compound & space group & system & method & result \\
\hline
6H-perovskite Ba$_3$ZnOs$_2$O$_9$ & - & recoil-free γ-ray resonance absorption by osmium-189 & r2SCAN & quadrupole coupling eQV_zz at the Os site 1.77 mm/s; EFG V$_{zz}$ (Os) 2.48 ×10²¹ V/m²; η of the EFG at Os 0.03 \\
orthorhombic K$_2$BaOsO$_5$ & Immm, No. 71 & recoil-free γ-ray resonance absorption by osmium-189 & r2SCAN & quadrupole coupling eQV_zz at the Os site -1.12 mm/s; EFG V$_{zz}$ (Os) -1.58 ×10²¹ V/m²; η of the EFG at Os 0.59 \\
rhombohedral NaCa$_3$OsO$_6$ & R$\bar{3}$c, No. 167 & recoil-free γ-ray resonance absorption by osmium-189 & r2SCAN & quadrupole coupling eQV_zz at the Os site 1.50 mm/s; EFG V$_{zz}$ (Os) 2.11 ×10²¹ V/m²; η of the EFG at Os 0.00 \\
monoclinic BaOs$_2$O$_8$ & C2/m, No. 12 & recoil-free γ-ray resonance absorption by osmium-189 & r²SCAN+rVV10 & quadrupole coupling eQV_zz at the Os site -7.70 mm/s; EFG V$_{zz}$ (Os) -10.8 ×10²¹ V/m²; η of the EFG at Os 0.79 \\
Li2TiOsO6 & R3 & 189Os Mössbauer spectrum & r2SCAN & quadrupole coupling eQV_zz at the Os site 6.75 mm/s; EFG V$_{zz}$ (Os) 9.48 ×10²¹ V/m²; η of the EFG at Os 0.29 \\
orthorhombic ErOsB$_4$ & Pbam, No. 55 & recoil-free γ-ray resonance absorption by osmium-189 & r2SCAN & quadrupole coupling eQV_zz at the Os site 4.79 mm/s; EFG V$_{zz}$ (Os) 6.72 ×10²¹ V/m²; η of the EFG at Os 0.57 \\
triclinic OsCl$_2$F$_3$ & P$\bar{1}$, No. 2 & recoil-free γ-ray resonance absorption by osmium-189 & r²SCAN+rVV10 & quadrupole coupling eQV_zz at the Os site -22.22 mm/s; EFG V$_{zz}$ (Os) -31.2 ×10²¹ V/m²; η of the EFG at Os 0.36 \\
RbNaOsO4 & I-4 & 189Os Mössbauer spectrum & r2SCAN & quadrupole coupling eQV_zz at the Os site 17.41 mm/s; EFG V$_{zz}$ (Os) 24.4 ×10²¹ V/m²; η of the EFG at Os 0.00 \\
Ba3Lu2OsO9 & P-3m1 & 189Os Mössbauer spectrum & r2SCAN & quadrupole coupling eQV_zz at the Os site -2.53 mm/s; EFG V$_{zz}$ (Os) -3.56 ×10²¹ V/m²; η of the EFG at Os 0.00 \\
Cs4Os2OCl10 & Pbca & 189Os Mössbauer spectrum & r²SCAN+rVV10 & quadrupole coupling eQV_zz at the Os site 7.48 mm/s; EFG V$_{zz}$ (Os) 10.5 ×10²¹ V/m²; η of the EFG at Os 0.29 \\
Ti8Mo2Os & C2/m & 189Os Mössbauer spectrum & r2SCAN & quadrupole coupling eQV_zz at the Os site 5.90 mm/s; EFG V$_{zz}$ (Os) 8.28 ×10²¹ V/m²; η of the EFG at Os 0.59 \\
CoOs2F12 & P-1 & 189Os Mössbauer spectrum & r²SCAN+rVV10 & quadrupole coupling eQV_zz at the Os site -0.21 mm/s; EFG V$_{zz}$ (Os) -0.30 ×10²¹ V/m²; η of the EFG at Os 0.70 \\
double perovskite Ca$_2$FeOsO$_6$ & P2$_1$/c, No. 14 & recoil-free γ-ray resonance absorption by osmium-189 & r2SCAN & quadrupole coupling eQV_zz at the Os site 1.13 mm/s; EFG V$_{zz}$ (Os) 1.59 ×10²¹ V/m²; η of the EFG at Os 0.82 \\
SrOs2P2 & I4/mmm & 189Os Mössbauer spectrum & r2SCAN & quadrupole coupling eQV_zz at the Os site 16.61 mm/s; EFG V$_{zz}$ (Os) 23.3 ×10²¹ V/m²; η of the EFG at Os 0.00 \\
Ca2ZnOsO6 & P21/c & 189Os Mössbauer spectrum & r2SCAN & quadrupole coupling eQV_zz at the Os site -9.52 mm/s; EFG V$_{zz}$ (Os) -13.4 ×10²¹ V/m²; η of the EFG at Os 0.54 \\
trigonal GeSb$_2$Te$_4$ & - & recoil-free γ-ray resonance absorption by antimony-121 & r²SCAN+rVV10 & quadrupole coupling eQV_zz at the Sb site -0.21 mm/s; EFG V$_{zz}$ (Sb) 0.48 ×10²¹ V/m²; η of the EFG at Sb 0.00 \\